Computed values

Compound	Case	Theory	Remark	Result
Si0.5Ge0.5(100)-(2×1):Cl (1 Cl per dimer atom)	reaction Ge2H6 → GeH2(GeH3)* + H*, 1.22 nm² supercell	r²SCAN+rVV10	one random arrangement of the alloy	Ge–Si separation at the saddle point for the bond that forms 2.77 Å; H–Ge separation at the saddle point for the bond that forms 2.05 Å; dTS(Ge–H) of the bond cleaved in the reaction 1.94 Å; lower bound on the magnitude of the imaginary vibrational frequency at the transition state 847 cm⁻¹
otherwise chlorine-covered silicon (001)-(2×1) surface	reaction GeH4(g) → GeH3* + H* (dissociative adsorption) at the two atoms of one dimer (bare Si and bare Si), 2.36 nm² surface cell	r²SCAN+rVV10	-	TS distance between the Ge and Si atoms that become bonded 3.02 Å; TS distance between the H and Si atoms that become bonded 1.57 Å; d(Ge–H) at the TS (bond cleaved) 1.87 Å; lower bound on the imaginary vibrational wavenumber of the transition state 212 cm⁻¹